Computed values

When orthorhombic InKP₂S₆ (#44) is calculated with DFT-HSE06 (remark: doubtful: it includes the strain energy of another functional's geometry), the enthalpy of mixing ΔH_mix from the Immm end members InPS₃ and KPS₃ is -2.467 meV per atom.